First-principles data

Task: estimate the r²SCAN result for tantalum nitride (TaN) (space group P-6m2, hexagonal) (WC prototype, tensile loading in the [0001] direction at fixed hydrostatic pressure P = 8 GPa, other stresses relaxed, stress and strain referenced to equilibrium at P).
Answer: min. phonon freq. (10% tensile strain, small-supercell q-points, excl. Γ acoustic modes, imaginary if < 0) 2.75 THz and min. phonon freq. (15% tensile strain, small-supercell q-points, excl. Γ acoustic modes, imaginary if < 0) 2.41 THz

Task: estimate the rev-vdW-DF2 result for an ordered monolayer of the phosphonic acid C12H27O3P (R-PO(OH)2 → RPO3* + H2, R = dodecyl) on bare Ta(110) (5.21 molecules per nm², 2 per cell) (remark: this kind of calculation missed its lab check; such tilts were far too large).
Answer: average angle between the molecular tails and the surface normal 26.5 deg

Q: What does r²SCAN give for an O atom (bonded to 1 In and 2 Ga; 3.64 Å from the defect) at interstitial H (charge +1; as a hydroxyl; nearest metals Zn at 2.6 Å, In at 2.6 Å, In at 2.8 Å, Zn at 2.8 Å and Ga at 3.0 Å) in amorphous phase of In-Ga-Zn-O with 1:1:2 cation stoichiometry (remark: such values missed their lab check; a learned potential made the glass)?
A: The NQCC C_Q for ¹⁷O is 4.87 MHz and the η_Q is 0.30.

Q: What does HSE06 on r2SCAN geometries give for an O atom (of a hydroxyl; neighbours Zn at 2.13 Å (which has 4 O), In at 2.19 Å (6 O), In at 2.20 Å (6 O); H at 1.010 Å; 1.01 Å from the defect) at interstitial H (charge +1; as a hydroxyl; nearest metals Zn at 2.4 Å, Zn at 2.6 Å, In at 2.6 Å, In at 2.8 Å and In at 3.0 Å) in amorphous In-Zn oxide (In:Zn = 1:1) (remark: such values missed their lab check; a learned potential made the glass; the sign means little, as η is near 1)?
A: The NQCC C_Q for ¹⁷O is 4.11 MHz and the η_Q is 0.76.

Task: estimate the PBE0-D3(BJ)//ωB97X-D3(BJ) result for the gas-phase dissociative electron attachment e⁻ + TiHF → TiH⁻ + F (remark: not checked against measurements).
Answer: E_th (thermochemical, 0 K) 5.60 eV

Task: estimate the r2SCAN-D4//ωB97X-D3(BJ) result for gas-phase NH2⁺ formation via e⁻ + TaO(NH2) → TaO + NH2⁺ + 2e⁻ (remark: not checked against measurements).
Answer: E_th (thermochemical, 0 K) 15.20 eV

Task: estimate the RPBE on rescaled rev-vdW-DF2 geometries result for one P atom filling a single Nb vacancy 0.7 Å beneath the Si-terminated (10-12) facet of NbSi2 (P shifts off the site during geometry optimization) (remark: the same calculation in rev-vdW-DF2 missed its lab check on pure metals; reference state: metastable, as a structure with a displaced host atom lies lower).
Answer: segregation energy ΔE_seg referenced to a like site 4.1 Å beneath the surface (negative values favour this site) -2.10 eV

Task: estimate the PBEsol ΔSCF on r2SCAN+rVV10 geometries result for an N atom (in C12H33N4Ti; bonded to H, 2 C and Ti) of reacted Ti(NEtMe)4 (turned into C12H33N4Ti (with H from the slab, on O)) on α-cristobalite SiO2 (101) with silanol number α_OH = 4.9 nm⁻² (single silanols) (adsorption density 0.61 nm⁻²) (remark: its lab check passed, but had no case like this; other products may be lower).
Answer: E_B(N 1s) (adsorbate-free surface E_vac = 0, calibrated to one experimental line) 405.16 eV